First-principles data

When SnCoF6(10-10) surface [R-3] (4.5 Å thick) is calculated with PBEsol+DMFT, the largest lasting moment of a d shell in the paramagnet is 2.930 μB and the largest instantaneous moment of a d shell is 2.942 μB.
When a ruthenium substitutional on manganese (Ru_Mn) in Heusler GaMnCo2 (substituted fraction x = 1/8) is calculated with PBEsol+DMFT, the largest lasting moment of a d shell in the paramagnet is 3.340 μB and the largest instantaneous moment of a d shell is 3.543 μB.
We ran PBEsol+DMFT on Ge substituting for Fe in cubic BaFeO3 [Pm-3m] (1 in 7) and found that its largest lasting moment of a d shell in the paramagnet is 3.819 μB and its largest instantaneous moment of a d shell is 3.956 μB.
When a neutral Nb-on-Pd antisite in NbFe2Pd [P4/mmm] (32-atom cell) is calculated with PBEsol+DMFT, the largest lasting moment of a d shell in the paramagnet is 1.179 μB and the largest instantaneous moment of a d shell is 2.108 μB.
When a (010) film of TaMoSi (about 12 Å thick ({100} on the underlying tetragonal axes), with Ti for the outermost Ta) is calculated with PBEsol+DMFT, the largest lasting moment of a d shell in the paramagnet is 0.412 μB, the largest instantaneous moment of a d shell is 1.847 μB and the mass enhancement of the quasiparticles is 1.189.
We ran PBEsol+DMFT on the (11-20) surface of MnRhAs [P63mc] (8.1 Å film) and found that its largest lasting moment of a d shell in the paramagnet is 3.691 μB and its largest instantaneous moment of a d shell is 3.816 μB.
We ran PBEsol+DMFT on γ-Nb4N3 [I4/mmm] and found that its largest lasting moment of a d shell in the paramagnet is 0.102 μB and its largest instantaneous moment of a d shell is 1.631 μB.
We ran PBEsol+DMFT on Pd6BBi2(111) surface [Fm-3m] (4.8 Å thick) and found that its largest lasting moment of a d shell in the paramagnet is 0.012 μB, its largest instantaneous moment of a d shell is 0.713 μB and its mass enhancement of the quasiparticles is 1.024.
When Pd6Ge2S [P-62m] is calculated with PBEsol+DMFT, the largest lasting moment of a d shell in the paramagnet is 0.019 μB and the largest instantaneous moment of a d shell is 0.750 μB.
When Al4AgCo2 [R-3m] is calculated with PBEsol+DMFT, the largest lasting moment of a d shell in the paramagnet is 0.345 μB, the largest instantaneous moment of a d shell is 1.382 μB and the mass enhancement of the quasiparticles is 1.632.
When Al3Ag2Co3 [C2] is calculated with PBEsol+DMFT, the largest lasting moment of a d shell in the paramagnet is 0.918 μB and the largest instantaneous moment of a d shell is 1.569 μB.
When a (001) film of Ta2W3 (about 8 Å thick ({100} on the underlying cubic axes), with Mo for the outermost W) is calculated with PBEsol+DMFT, the largest lasting moment of a d shell in the paramagnet is 0.395 μB, the largest instantaneous moment of a d shell is 1.878 μB and the mass enhancement of the quasiparticles is 1.214.
We ran PBEsol+DMFT on Zn8CuCo3Mn4 [Fmmm] and found that its largest lasting moment of a d shell in the paramagnet is 3.117 μB and its largest instantaneous moment of a d shell is 3.324 μB.
We ran PBEsol+DMFT on VWGeSi3 [P4mm] and found that its largest lasting moment of a d shell in the paramagnet is 0.145 μB and its largest instantaneous moment of a d shell is 1.817 μB.
When a neutral vacancy on the tin sublattice (V_Sn) (14-fold site) in SnCo2Nb [Pmma] (32-atom host supercell) is calculated with PBEsol+DMFT, the largest lasting moment of a d shell in the paramagnet is 0.568 μB and the largest instantaneous moment of a d shell is 1.728 μB.
When the (10-10) surface of Ir5Co [P-62m] (16.1 Å film) is calculated with PBEsol+DMFT (remark: not the ground state), the largest lasting moment of a d shell in the paramagnet is 0.593 μB, the largest instantaneous moment of a d shell is 1.590 μB and the mass enhancement of the quasiparticles is 1.225.